ordered Zn₀.₂₅Cd₀.₇₅S₀.₂₅Te₀.₇₅ (P3m1) / DFT (PBEsol) (remark: without LO-TO splitting) / highest phonon wavenumber at q = 0 (without LO–TO splitting) 274 cm⁻¹
SnPbCdO₂Cl₂ (Cm) / DFT-LDA / hole effective mass (harmonic mean over directions) 1.356 m₀ / maximum zone-centre vibrational frequency of the computational cell 462.0 cm⁻¹
Cs₃K₃BrCl₂I₃ (Cm) / PET-OMAD-S (machine-learned potential) / B_0 12 GPa
cubic perovskite strontium ferrate(IV) (Pm-3m), +1.5% strain applied along the [001] axis / TM / density of states within about 0.2 eV of the Fermi energy 0.224 states/eV per atom / spin polarisation near the Fermi level -27.36 % / largest on-site spin moment 2.896 Bohr magnetons / E_strain 1.785 meV atom⁻¹ / tension-positive uniaxial stress 3.511 GPa [experiment: unstrained SrFeO3 (cubic perovskite, Pm-3m): ordered moment = 2.7 μB (for Fe, 77 K, stoichiometric, helical order)]
TiTa₃N₄ (P-6m2), in the unit cell of TiMo₃N₄ / HSE06 hybrid DFT / calculated bandgap energy 0.00 eV
TaWSe₃Te (P3m1) / OFR2 / density of states within about 0.2 eV of the Fermi energy 0.520 states/eV per atom
CuInSiSe₄ (I-4) / PET-MAD-S 1.6 (machine-learned potential) / formation enthalpy -0.54 eV/atom
NbZrSnSe₆ (R3) / r2SCAN+rVV10 (remark: without LO-TO splitting) / highest phonon wavenumber at q = 0 (without LO–TO splitting) 242 cm⁻¹
MoPd₂ (Cmcm) / r2SCAN meta-GGA / mean atomic volume 14.8 A^3/atom
ordered Sc₀.₂₅Ga₀.₂₅Al₀.₅N (P3m1) / DFT-LDA / calculated E_g (direct) 3.025 eV
Ca₂YAgSe₄ (P2/m) / DFT (PBEsol) / formation enthalpy -1.58 eV/atom
MgTi (P-6m2) / MACE-MPA-0 (machine-learned potential) / mean atomic volume 19.5 A^3/atom
ordered ZrS₁.₅Te₀.₅ (P3m1) / DFT-LDA / B_0 38 GPa
GaAl₆P₄As₃ (R3m), +2% (11-20) biaxial strain / r2SCANh / calculated bandgap energy 1.99 eV
Ga2SeS4 (C2/m) / rVV10 / mean atomic volume 22.8 A^3/atom
Si7C (P-4m2), at 15 GPa / DFT (PBEsol) / density of states within about 0.2 eV of the Fermi energy 0.090 states/eV per atom
K₃ClBr₂ (P-3m1), under 1 GPa pressure / r2SCAN+D4 (remark: without LO-TO splitting) / highest phonon wavenumber at q = 0 (without LO–TO splitting) 182 cm⁻¹
Ta₂Se₃ (P2₁/m), +2.4% (100) biaxial strain / mBEEF / calculated bandgap energy 0.00 eV
F (R-3m), at 1.5 GPa / PBEsol+D3 / mean atomic volume 12.7 A^3/atom
Pt₂PdZn₄ (I4/mmm) / BEEF-vdW / density of states within about 0.2 eV of the Fermi energy 0.280 states/eV per atom
KNbO3 (R-3) / SCAN+rVV10 / calculated bandgap energy 4.46 eV
ordered Mg₀.₂Hg₀.₈Se₀.₂Te₀.₈ (Imm2) / GAM (remark: without LO-TO splitting) / highest phonon wavenumber at q = 0 (without LO–TO splitting) 230 cm⁻¹
KIBr₂ (R-3m) / DFT (PBEsol) / calculated E_g (direct) 2.035 eV
RuO₂ (ruthenium dioxide) (P4₂/mnm) / r2SCAN meta-GGA (remark: without LO-TO splitting) / highest phonon wavenumber at q = 0 (without LO–TO splitting) 711 cm⁻¹ [experiment: highest zone-centre phonon = 716 cm⁻¹ (rutile, single crystal, B2g, highest of Raman-active modes only, Raman scattering)]